Computed values

Calculations on Te-doped BP (F-43m, 6.25% of P sites substituted, 2.7×10²¹ cm⁻³) (neutral dopants in a periodic supercell, undoped r2SCAN lattice parameters, without SOC) with LAK on r2SCAN geometries (remark: not checked against measurements) yield an EF − EC (rigid-band approximation, undoped host at the same electron concentration) of 0.460 eV and a N(EF) of the undoped host with rigid bands filled to the same electron concentration of 9.4e+21 per eV per cm³.
With HSE06 on r2SCAN geometries, we obtain for an O atom (bonded to 2 In and 1 Ga at 1.84 to 2.18 Å) in non-crystalline In–Ga–Zn oxide with [In]:[Ga]:[Zn] = 1:2:1 (non-defective cell, melt-quench realization 8) (remark: such values missed their lab check; a learned potential made the glass) a C_Q(¹⁷O) of 5.46 MHz.
With ωB97M(2) with measured sublimation enthalpies and rev-vdW-DF2's formation energy of the solid, we obtain for the reaction 4 Al(CH3CH(CH2)CH3)3(g) + Cu(acac)2(g) → CuAl2(s) + 2 Al(CH3CH(CH2)CH3)2(acac)(g) + 4 CH3CH(CH3)CH3(g) + 4 CH3C(CH2)CH3(g) (acac: acetylacetonate) (remark: the same calculation in ωB97M-V missed its lab check) a reaction enthalpy at 298 K of -5.44 eV.
With transition-state theory on RPBE with r2SCAN+rVV10's prefactor, we obtain for a single Sb atom adsorbed at a close-packed step of Cu(100) (remark: the same calculation in r2SCAN+rVV10 missed its lab check on barriers; the prefactor is assumed, and may be tenfold off) a step-edge exchange rate per path for adatom descent at 25 °C of 2800 s⁻¹, a step-edge exchange rate per path for adatom descent at 100 °C of 180000 s⁻¹, a step-edge exchange rate per path for adatom descent at 250 °C of 2e+07 s⁻¹ and a step-edge exchange rate per path for adatom descent at 400 °C of 2.7e+08 s⁻¹.